HSE run on HfO₂ on (001) silicon, Hf atom (bonded to 5 O at 1.94 to 2.26 Å; 2.0 Å from the defect's centre; 2.6 Å into the amorphous HfO2 from the interface) at an O vacancy (charge +2; 4.2 Å into the amorphous HfO2 from the interface) in a stack (remark: one small model of the interface; includes a wider rearrangement of the stack; atoms move off their sites; the defect has rebonded away from its first site; not converged with the cell's size) finished: intrinsic-atomic-orbital (IAO) charge of Hf (ground state) = 1.62 e
HSE run on a-Hf₀.₅Zr₀.₅O₂/a-SiO₂ stack, Hf atom (bonded to 7 O at 2.03 to 2.22 Å; 6.1 Å into the amorphous Hf0.5Zr0.5O2 from the interface) in a stack (remark: one small model of the interface) finished: intrinsic-atomic-orbital (IAO) charge of Hf (ground state) = 1.56 e
HSE run on a-HfO₂/a-InGaZn₄O₇ stack, Hf atom (bonded to 6 O at 1.95 to 2.43 Å; 5.9 Å into the amorphous HfO2 from the interface) in a stack (remark: one small model of the interface) finished: intrinsic-atomic-orbital (IAO) charge of Hf (ground state) = 1.60 e
HSE run on a-HfO₂/a-InGaZnO₄ stack, Hf atom (bonded to 6 O at 1.98 to 2.43 Å and 1 F at 2.29 Å; bonded to the added F; 2.2 Å into the amorphous HfO2 from the interface) at an O vacancy with added 2 F (charge 0; 0.8 Å into the amorphous HfO2 from the interface) in a stack (remark: one small model of the interface; includes a wider rearrangement of the stack; atoms move off their sites) finished: intrinsic-atomic-orbital (IAO) charge of Hf (ground state) = 1.49 e
HSE06 on HSE06+D3(BJ) geometries run on a-HfO₂/ML-MoS₂, Hf atom (bonded to 7 O at 2.01 to 2.28 Å and 1 H at 2.27 Å; bonded to the added H; 5.7 Å into the amorphous HfO2 from the interface) at interstitial H (charge +1; 3.7 Å into the amorphous HfO2 from the interface) in a stack (remark: one small model of the interface) finished: intrinsic-atomic-orbital (IAO) charge of Hf (ground state) = 1.54 e
HSE run on a-HfO₂/a-SiO₂ stack, Hf atom (bonded to 6 O at 1.94 to 2.19 Å; 0.2 Å into the amorphous HfO2 from the interface) in a stack (remark: one small model of the interface) finished: intrinsic-atomic-orbital (IAO) charge of Hf (ground state) = 1.60 e
HSE run on amorphous HfO2 on amorphous Al2O3, Hf atom (bonded to 5 O at 2.02 to 2.34 Å and 1 Hf at 3.43 Å; 1.9 Å from the defect's centre; 2.2 Å into the amorphous HfO2 from the interface) at an O vacancy (charge 0; 3.1 Å into the amorphous HfO2 from the interface) in a stack (remark: one small model of the interface) finished: intrinsic-atomic-orbital (IAO) charge of Hf (ground state) = 1.32 e
HSE run on a-HfO₂/a-In₃GaZn₂O₈ stack, Hf atom (bonded to 6 O at 2.04 to 2.24 Å and 1 Hf at 3.73 Å; 2.1 Å from the defect's centre; 6.0 Å into the amorphous HfO2 from the interface) at an O vacancy (charge 0; 4.4 Å into the amorphous HfO2 from the interface) in a stack (remark: one small model of the interface) finished: intrinsic-atomic-orbital (IAO) charge of Hf (ground state) = 1.26 e